First-principles data

[transition-state theory on HSE06-D3(BJ)//r²SCAN+rVV10] methylated amorphous SiO2 (a model of SiOCH), with 2.8 Si-CH3 and 1.4 OH per nm², carrying the product of O-H* + Mo(PhEt)2 → O-Mo(PhEt)(PhEt·H)*, reaction Mo(PhEt)(PhEt·H)* + H2 → MoH(PhEt)* + PhEt·H2, A = 1.45 nm², P = 10 Pa (remark: not checked against measurements; a lower path may exist; one patch of a glass that a learned potential made; the precursor's own reaction is doubtful; the slab may have a lower form): Arrhenius Ea of the reaction from the adsorbed state at 250 °C = 0.93 eV, base-10 logarithm of the unimolecular rate constant from the adsorbed state in s⁻¹ at 250 °C = 1.4, log kb (base 10, backward reaction, s⁻¹) at 250 °C = 10.3, decadic logarithm of the reaction probability per incident molecule at 250 °C = -11.5
[transition-state theory on HSE06-D3(BJ)//r²SCAN+rVV10] amorphous Al2O3 with 7.2 OH/nm², reaction O-H* + MoO2Cl2 → O-MoO2Cl* + HCl at a full inhibitor layer of trimethoxy(phenyl)silane (bound by SiPh(OMe)3 + H* → SiC8H11O2* + CH4O; 1.8 per nm²), A = 1.11 nm², P = 10 Pa (remark: not checked against measurements; one patch of a glass that a learned potential made; the slab has a lower form; with estimated vibrations): Arrhenius Ea of the reaction from the adsorbed state at 400 °C = 0.92 eV, base-10 logarithm of the unimolecular rate constant from the adsorbed state in s⁻¹ at 400 °C = 6.3, log kb (base 10, backward reaction, s⁻¹) at 400 °C = 12.5, decadic logarithm of the reaction probability per incident molecule at 400 °C = -5.5
[transition-state theory on r²SCAN+rVV10] clean Cu(111) surface, reaction [C6H5O]* + HfCl4 → Cl* + [C6H5O]HfCl3 at a full inhibitor layer of phenol (bound by phenol → C6H5O* + ½ H2; 4.7 per nm²), A = 1.48 nm², P = 10 Pa (remark: not checked against measurements; a lower path may exist; from a constrained structure, not a true saddle; the top may be a constrained point on the way into the layer; with estimated vibrations): Arrhenius Ea of the reaction from the adsorbed state at 250 °C = 0.94 eV, log10(ν / s⁻¹) of the reaction out of the adsorbed state at 250 °C = 13.1, base-10 logarithm of the unimolecular rate constant from the adsorbed state in s⁻¹ at 250 °C = 4.0, log kb (base 10, backward reaction, s⁻¹) at 250 °C = -3.2, decadic logarithm of the reaction probability per incident molecule at 250 °C = -9.8
[transition-state theory on optB88-vdW//r²SCAN+rVV10] clean W(110) surface, reaction [C2H6N]* + AlMe3 → Me* + [C2H6N]AlMe2 (AlMe3 = trimethylaluminium) at a full inhibitor layer of bis(dimethylamino)dimethylsilane (bound by SiMe2(NMe2)2 → SiC4H12N* + C2H6N*; 1.3 per nm²), A = 1.48 nm², P = 10 Pa (remark: not checked against measurements; from a constrained structure, not a true saddle; the top may be a constrained point on the way into the layer; with estimated vibrations): Arrhenius Ea of the reaction from the adsorbed state at 250 °C = 0.40 eV, base-10 logarithm of the unimolecular rate constant from the adsorbed state in s⁻¹ at 250 °C = 5.9, decadic logarithm of the reaction probability per incident molecule at 250 °C = -5.5
[transition-state theory on rev-vdW-DF2//r²SCAN+rVV10] a-Ta2O5/O-Ru(EtCp)* with 4.7 OH nm⁻², formed via O-H* + Ru(EtCp)(NC4H4) → O-Ru(EtCp)* + pyrrole, reaction Ru(EtCp)* + H2 → RuH* + EtCpH, A = 1.27 nm², P = 10 Pa (remark: not checked against measurements; a lower path may exist; one patch of a glass that a learned potential made; the slab has a lower form): Arrhenius Ea of the reaction from the adsorbed state at 250 °C = 1.21 eV, base-10 logarithm of the unimolecular rate constant from the adsorbed state in s⁻¹ at 250 °C = 0.9, log kb (base 10, backward reaction, s⁻¹) at 250 °C = 4.3, log10(forward TOF / s⁻¹) at 250 °C, without the back reaction = -7.3
[transition-state theory on optB88-vdW//r²SCAN+rVV10] clean TiN (100) facet, reaction [I]* + Ru(EtCp)2 → EtCp* + [I]Ru(EtCp)* (Ru(EtCp)2 = bis(ethylcyclopentadienyl)ruthenium) at a full inhibitor layer of iodoethane (bound by EtI → C2H5* + I*; 1.7 per nm²), less one molecule per cell,, A = 1.78 nm², P = 10 Pa (remark: not checked against measurements; with estimated vibrations): Arrhenius Ea of the reaction from the adsorbed state at 250 °C = 1.81 eV, base-10 logarithm of the unimolecular rate constant from the adsorbed state in s⁻¹ at 250 °C = -3.9, log kb (base 10, backward reaction, s⁻¹) at 250 °C = 5.9, log10(forward TOF / s⁻¹) at 250 °C, without the back reaction = -4.1
[transition-state theory on rev-vdW-DF2//r²SCAN+rVV10] clean Pt(111) surface, reaction Hf(NMe2)4 → C8H23HfN4* + H* (by C-H scission; Hf(NMe2)4 = tetrakis(dimethylamido)hafnium) at a full inhibitor layer of acetic acid (bound by AcOH → C2H3O2* + ½ H2; 7.2 per nm²), A = 1.67 nm², P = 10 Pa (remark: not checked against measurements; an inhibitor lifts off the surface, over an unknown barrier; an unconfirmed saddle; includes a rearrangement of the surface; the inhibitors move aside, over an unknown barrier; with estimated vibrations): Arrhenius Ea of the reaction from the adsorbed state at 250 °C = 0.75 eV, base-10 logarithm of the unimolecular rate constant from the adsorbed state in s⁻¹ at 250 °C = 2.0, decadic logarithm of the reaction probability per incident molecule at 250 °C = -13.8
[transition-state theory on r²SCAN+rVV10] chlorinated monoclinic HfO2(-111), with 2.3 terminal Cl and 6.9 bridging Cl per nm², reaction Cl* + Hf(OtBu)4 → OtBu* + HfCl(OtBu)3 (Hf(OtBu)4 = tetrakis(tert-butoxo)hafnium), 1.31 nm² cell, gas at 10 Pa (remark: this method missed its lab check on sticking probabilities; a higher saddle may lie on the way; crowded by its periodic images; includes the strain of a crowded layer): Arrhenius Ea of the reaction from the adsorbed state at 250 °C = 2.30 eV, log10(ν / s⁻¹) of the reaction out of the adsorbed state at 250 °C = 8.7, base-10 logarithm of the unimolecular rate constant from the adsorbed state in s⁻¹ at 250 °C = -13.5, log kb (base 10, backward reaction, s⁻¹) at 250 °C = -13.2, decadic logarithm of the reaction probability per incident molecule at 250 °C = -24.3
[transition-state theory on r²SCAN+rVV10] Mo(110), with half a layer of O in threefold hollows (2×1), reaction MoO2Cl2 → MoOCl2* + O* at a full inhibitor layer of butanethiol (bound by BuSH → C4H9S* + ½ H2; 5.0 per nm²), less one molecule per cell,, 1.82 nm² cell, gas at 10 Pa (remark: not checked against measurements; from a constrained structure, not a true saddle; the inhibitors move aside, over an unknown barrier; the reference layer relaxed to a lower form; the top may be a constrained point on the way into the layer; with estimated vibrations): Arrhenius Ea of the reaction from the adsorbed state at 400 °C = 0.45 eV, log10(ν / s⁻¹) of the reaction out of the adsorbed state at 400 °C = 11.8, base-10 logarithm of the unimolecular rate constant from the adsorbed state in s⁻¹ at 400 °C = 8.5, log kb (base 10, backward reaction, s⁻¹) at 400 °C = 2.0, log10(forward TOF / s⁻¹) at 400 °C, without the back reaction = 0.1
[transition-state theory on rev-vdW-DF2//r²SCAN+rVV10] amorphous WO3 with 4.1 OH per nm² (a model of tungsten's native oxide), carrying the product of Ru(PhEt)(Et-chd) → Ru(PhEt)* + Et-chd, reaction Ru(PhEt)* + H2 → RuH(PhEt)* + H* (with that H on an atom that held the fragment), A = 1.46 nm², P = 10 Pa (remark: not checked against measurements; a lower path may exist; its electronic state is in doubt; one patch of a glass that a learned potential made; the precursor's own reaction is doubtful): Arrhenius Ea of the reaction from the adsorbed state at 250 °C = 0.46 eV, base-10 logarithm of the unimolecular rate constant from the adsorbed state in s⁻¹ at 250 °C = 7.8, log10(forward TOF / s⁻¹) at 250 °C, without the back reaction = -0.1
[transition-state theory on HSE06-D3(BJ)//r²SCAN+rVV10] a-TiO2/O-Ru(EtCp)* with 4.1 OH nm⁻², formed via O-H* + Ru(EtCp)(NC4H4) → O-Ru(EtCp)* + pyrrole, reaction Ru(EtCp)* + H2 → RuH* + EtCpH, A = 1.46 nm², P = 10 Pa (remark: not checked against measurements; from a constrained structure, not a true saddle; one patch of a glass that a learned potential made; with estimated vibrations): Arrhenius Ea of the reaction from the adsorbed state at 250 °C = 1.71 eV, base-10 logarithm of the unimolecular rate constant from the adsorbed state in s⁻¹ at 250 °C = -2.1, decadic logarithm of the reaction probability per incident molecule at 250 °C = -19.0
[transition-state theory on rev-vdW-DF2//r²SCAN+rVV10] clean Ru(0001) surface, reaction RuO4 → RuO3* + O* at a full inhibitor layer of butanoic acid (bound by nPrCOOH → C4H7O2* + ½ H2; 6.3 per nm²), less one molecule per cell,, A = 1.57 nm², P = 10 Pa (remark: not checked against measurements; from a constrained structure, not a true saddle; the adsorbed precursor is ionized, so this holds only at about one per cell; the inhibitors move aside, over an unknown barrier; the rate leaves out the wait in a deeper state, so may be far too fast; the top may be a constrained point on the way into the layer; with estimated vibrations): Arrhenius Ea of the reaction from the adsorbed state at 250 °C = 0.87 eV, base-10 logarithm of the unimolecular rate constant from the adsorbed state in s⁻¹ at 250 °C = 3.7
[transition-state theory on rev-vdW-DF2//r²SCAN+rVV10] Si(100)-(2×1), with one H on each dimer atom, reaction Si-H* + Ru(acac)2(CO)2 → Si-Ru(acac)(CO)2* + Hacac (Ru(acac)2(CO)2 = bis(acetylacetonato)dicarbonylruthenium), 2.36 nm² cell, gas at 10 Pa (remark: this method missed its lab check on sticking probabilities; the saddle may be that of another motion): Arrhenius Ea of the reaction from the adsorbed state at 250 °C = 1.45 eV, base-10 logarithm of the unimolecular rate constant from the adsorbed state in s⁻¹ at 250 °C = -1.1, log kb (base 10, backward reaction, s⁻¹) at 250 °C = -0.3, decadic logarithm of the reaction probability per incident molecule at 250 °C = -15.6